First-principles data

Task: estimate the r2SCAN+D3(BJ)-ATM result for orthorhombic SrCaHgF6 (Imm2) (remark: doubtful).
Answer: hole mass (harmonic mean over directions) 3.503 m_e

Q: What does rVV10 give for monoclinic ordered Sc0.5In0.5N (C2/m) (remark: doubtful)?
A: The hole mass (harmonic mean over directions) is 0.621 m_e.

Q: What does r2SCAN+rVV10 give for Ba2CuO2F (R-3m) (remark: doubtful)?
A: The hole mass (harmonic mean over directions) is 5.271 m_e.

Task: estimate the LDA result for monoclinic BiSbSTe2 (Cm).
Answer: hole mass (harmonic mean over directions) 0.254 m_e

Q: What does PBEsol give for Li4ZnN2 (R-3m)?
A: The hole mass (harmonic mean over directions) is 1.190 m_e, the shear modulus (Hill average) is 47.02 GPa, the Young's modulus (Hill average) is 115.1 GPa, the elastic constant C11 is 128.0 GPa and the elastic constant C12 is 25.10 GPa.

Q: What does r2SCAN+rVV10 give for Pb2Sn2SeS2Te (Cm) (remark: doubtful)?
A: The hole mass (harmonic mean over directions) is 0.178 m_e.

Task: estimate the SCAN+rVV10 result for trigonal Na2Ta2SeS3 (P3m1).
Answer: hole mass (harmonic mean over directions) 0.622 m_e

Q: What does rVV10 give for trigonal SnB2O3H2 (P31m)?
A: The hole mass (harmonic mean over directions) is 0.556 m_e, the shear modulus (Hill average) is 41.69 GPa, the Young's modulus (Hill average) is 99.68 GPa, the elastic constant C11 is 217.9 GPa and the elastic constant C12 is 47.48 GPa.

Q: What does r2SCAN+rVV10 give for rhombohedral KTlBa2Br6 (R3)?
A: The hole mass (harmonic mean over directions) is 5.381 m_e.

Task: estimate the HSE06 result for orthorhombic Ba3GeS3O2 (Cmm2) (remark: doubtful).
Answer: hole mass (harmonic mean over directions) 0.699 m_e

Q: What does r²SCAN give for trigonal TlPbGaH6 (P3m1)?
A: The hole mass (harmonic mean over directions) is 0.814 m_e.

Task: estimate the HLE17 result for W3MoS7O (Pm).
Answer: hole mass (harmonic mean over directions) 0.846 m_e